- beta-silicon nitride (P6_3/m), Ta_Si center, charge +1, no free-carrier scattering, 1e20 defects/cm³, averaged over directions: r2SCAN + T-matrix and Boltzmann transport (remark: this method missed its lab check on dopants that give free carriers; the defect's scattering is probably a little low; this method makes the pure crystal's conductivity far too high) κL (300 K, boundary MFP 20 nm) 17.2 W m-1 K-1, κL (300 K, boundary MFP 100 nm) 29.8 W m-1 K-1, κL (300 K, boundary MFP 1000 nm) 41.2 W m-1 K-1
- aluminum nitride, B_Al center, neutral, 1e20 defects/cm³: r2SCAN + T-matrix and Boltzmann transport (remark: this method missed its lab check) κL (⊥ c, 300 K) 268 W m-1 K-1, c-axis lattice thermal conductivity κL at 300 K 246 W m-1 K-1
- beta-gallium oxide, As_Ga center, octahedral Ga site, neutral, averaged over directions: HSE06 (partly with r2SCAN force constants) + T-matrix and Boltzmann transport (remark: the same calculation in r2SCAN missed its lab check) lattice contribution to the thermal conductivity at 300 K with 1 × 10¹⁷ defects per cm³ 16.2 W m-1 K-1, κ_lat(300 K) at a defect concentration of 1×10¹⁸ cm⁻³ 16.2 W m-1 K-1, 300 K lattice thermal conductivity at a defect density of 1E19 cm-3 16.0 W m-1 K-1, lattice contribution to the thermal conductivity at 300 K with 1 × 10²⁰ defects per cm³ 14.5 W m-1 K-1, phonon thermal conductivity at 300 K and a defect density of 1 × 10²¹ cm⁻³ 9.75 W m-1 K-1
- 4H-silicon carbide, Br_C center, 4H polytype, hexagonal (h) C site, charge +3, no free-carrier scattering, 1e20 defects/cm³: r2SCAN + T-matrix and Boltzmann transport (remark: this method missed its lab check on dopants that give free carriers; the defect's scattering is probably a little low) κL (⊥ c, 300 K) 173 W m-1 K-1, c-axis lattice thermal conductivity κL at 300 K 153 W m-1 K-1
- monoclinic hafnium oxide (P2_1/c), C_O center, threefold O site, charge -2, no free-carrier scattering, 1e20 defects/cm³, axes a < b < c: r2SCAN + T-matrix and Boltzmann transport (remark: this method missed its lab check on dopants that give free carriers; the defect's scattering is probably a little low; the host's anharmonic force constants fit less well than usual) a-axis phonon thermal conductivity at 300 K 11.2 W m-1 K-1, κL along b at 300 K 12.5 W m-1 K-1, lattice thermal conductivity κL along c* at 300 K 9.57 W m-1 K-1
- C (Fd-3m), interstitial Mo, neutral: PBEsol (partly with r2SCAN force constants) + T-matrix and Boltzmann transport (remark: the same calculation in r2SCAN missed its lab check; from a small supercell, whose images affect the defect strongly) lattice contribution to the thermal conductivity at 300 K with 1 × 10¹⁷ defects per cm³ 2280 W m-1 K-1, κ_lat(300 K) at a defect concentration of 1×10¹⁸ cm⁻³ 2060 W m-1 K-1, 300 K lattice thermal conductivity at a defect density of 1E19 cm-3 1290 W m-1 K-1, lattice contribution to the thermal conductivity at 300 K with 1 × 10²⁰ defects per cm³ 406 W m-1 K-1
- diamond cubic Si (Fd-3m), O on Si's site, charge -1, 1 unpaired electron, O relaxed off the site, like an interstitial beside a vacancy, no free-carrier scattering, 1e20 defects/cm³: HSE06 (partly with r2SCAN force constants) + T-matrix and Boltzmann transport (remark: the same calculation in r2SCAN missed its lab check on dopants that give free carriers; leaves out scattering by the defect's spin or reorientation; from a small supercell, whose images affect the defect strongly) lattice thermal conductivity at 300 K with defect scattering from the mass difference only 161 W m-1 K-1, phonon thermal conductivity at 300 K with defect-induced force-constant changes but no mass difference 65.4 W m-1 K-1
- indium gallium zinc oxide (R3m), Hf_Zn center, ordered model, charge +2, no free-carrier scattering, 1e20 defects/cm³, averaged over directions: HSE06 (partly with r2SCAN force constants) + T-matrix and Boltzmann transport (remark: the same calculation in r2SCAN missed its lab check on dopants that give free carriers; the real, disordered material conducts heat much less well) lattice thermal conductivity at 300 K with defect scattering from the mass difference only 19.8 W m-1 K-1
- bixbyite indium oxide (Ia-3), Li_i center, charge +1, no free-carrier scattering, 1e20 defects/cm³: PBEsol (partly with r2SCAN force constants) + T-matrix and Boltzmann transport (remark: the same calculation in r2SCAN missed its lab check on dopants that give free carriers; the defect's scattering is probably a little low) κL (300 K, boundary MFP 20 nm) 3.41 W m-1 K-1, κL (300 K, boundary MFP 100 nm) 5.67 W m-1 K-1, κL (300 K, boundary MFP 1000 nm) 9.58 W m-1 K-1
- BN (F-43m), interstitial F, charge +1, no free-carrier scattering: HSE06 (partly with r2SCAN force constants) + T-matrix and Boltzmann transport (remark: the same calculation in r2SCAN missed its lab check on dopants that give free carriers; the defect's scattering is probably a little low; from a small supercell, whose images affect the defect strongly) lattice contribution to the thermal conductivity at 300 K with 1 × 10¹⁷ defects per cm³ 904 W m-1 K-1, κ_lat(300 K) at a defect concentration of 1×10¹⁸ cm⁻³ 893 W m-1 K-1, 300 K lattice thermal conductivity at a defect density of 1E19 cm-3 808 W m-1 K-1, lattice contribution to the thermal conductivity at 300 K with 1 × 10²⁰ defects per cm³ 504 W m-1 K-1, phonon thermal conductivity at 300 K and a defect density of 1 × 10²¹ cm⁻³ 192 W m-1 K-1
- zinc-blende InAs (F-43m), O on As's site, charge +1, no free-carrier scattering, 1e20 defects/cm³: HSE06 (partly with r2SCAN force constants) + T-matrix and Boltzmann transport (remark: the same calculation in r2SCAN missed its lab check on dopants that give free carriers; the defect's scattering is probably a little low) phonon thermal conductivity at 300 K with defect-induced force-constant changes but no mass difference 9.68 W m-1 K-1
- alpha-Al2O3 (R-3c), As on Al's site, charge -2, As relaxed off the site, no free-carrier scattering, 1e20 defects/cm³, averaged over directions: PBEsol (partly with r2SCAN force constants) + T-matrix and Boltzmann transport (remark: the same calculation in r2SCAN missed its lab check on dopants that give free carriers; the defect's scattering is probably a little low) phonon thermal conductivity at 300 K with defect-induced force-constant changes but no mass difference 25.6 W m-1 K-1
- gallium nitride, Mo_Ga center, charge +3, no free-carrier scattering, 1e20 defects/cm³, averaged over directions: HSE06 (partly with r2SCAN force constants) + T-matrix and Boltzmann transport (remark: the same calculation in r2SCAN missed its lab check on dopants that give free carriers; from a small supercell, whose images affect the defect strongly) lattice thermal conductivity at 300 K with defect scattering from the mass difference only 202 W m-1 K-1
- zinc-blende aluminum phosphide (F-43m), Y_Al center, neutral, 1e20 defects/cm³: PBEsol (partly with r2SCAN force constants) + T-matrix and Boltzmann transport (remark: the same calculation in r2SCAN missed its lab check; from a small supercell, whose images affect the defect strongly) κL (300 K, boundary MFP 20 nm) 9.47 W m-1 K-1, κL (300 K, boundary MFP 100 nm) 17.6 W m-1 K-1, κL (300 K, boundary MFP 1000 nm) 25.8 W m-1 K-1
- MgO (Fm-3m), P on O's site, neutral, 1 unpaired electron: HSE06 (partly with r2SCAN force constants) + T-matrix and Boltzmann transport (remark: the same calculation in r2SCAN missed its lab check; leaves out scattering by the defect's spin or reorientation; the change in the bonds probably reaches beyond the atoms calculated) lattice contribution to the thermal conductivity at 300 K with 1 × 10¹⁷ defects per cm³ 54.8 W m-1 K-1, κ_lat(300 K) at a defect concentration of 1×10¹⁸ cm⁻³ 54.4 W m-1 K-1, 300 K lattice thermal conductivity at a defect density of 1E19 cm-3 50.6 W m-1 K-1, lattice contribution to the thermal conductivity at 300 K with 1 × 10²⁰ defects per cm³ 34.8 W m-1 K-1, phonon thermal conductivity at 300 K and a defect density of 1 × 10²¹ cm⁻³ 14.1 W m-1 K-1
- gallium arsenide, Mn_Ga center, charge -1, 5 unpaired electrons, no free-carrier scattering, 1e20 defects/cm³: PBEsol (partly with r2SCAN force constants) + T-matrix and Boltzmann transport (remark: the same calculation in r2SCAN missed its lab check on dopants that give free carriers; the defect's scattering is probably a little low; leaves out scattering by the defect's spin or reorientation) κL (300 K, boundary MFP 20 nm) 5.33 W m-1 K-1, κL (300 K, boundary MFP 100 nm) 10.4 W m-1 K-1, κL (300 K, boundary MFP 1000 nm) 18.1 W m-1 K-1